Calculated properties

Within PBE, Al3PAsSb in P3m1 is found to have a ΔEf of -0.37 eV atom⁻¹.

Within LDA, Sn2PdCu3Ag2 in Pm is found to have a ΔEf of -0.09 eV atom⁻¹.

Within PBEsol, AlFe3H in Pm-3m is found to have a ΔEf of -0.21 eV atom⁻¹.

Within PBEsol, Sn5Ge4Si in R3m is found to have a ΔEf of 0.08 eV atom⁻¹.

GeSi9 in Cm was studied in PBE, where its ΔEf equals 0.01 eV atom⁻¹.

VHfSe4 in P2/m was studied in PBE+D3(BJ), where its ΔEf equals -0.96 eV atom⁻¹.

NiPtFeMn in Pmm2 was studied in PBE, where its ΔEf equals -0.15 eV atom⁻¹.

Within PBE, Pd7IrGe2Si6 in Pm is found to have a ΔEf of -0.53 eV atom⁻¹.